Calculated properties

With PET-OMat-S+D3(BJ) (machine-learned potential), we obtain for Bi2In4SeTe8 in Cm a mean atomic volume of 31 A^3/atom.

Calculations on Fe2MnNi7Pd2 in P4mm (+1% equibiaxial strain in (001)) with GGA-PBEsol yield a mean atomic volume of 12 A^3/atom.

Calculations on GeO6SiW in P2 (+3% [001] uniaxial strain) with MACE-MPA-0 (machine-learned potential) yield a mean atomic volume of 18 A^3/atom.

Calculations on Hg5PbS3Se3 in Cm with PET-MAD-S 1.6+D3(BJ) (machine-learned potential) yield a mean atomic volume of 28 A^3/atom.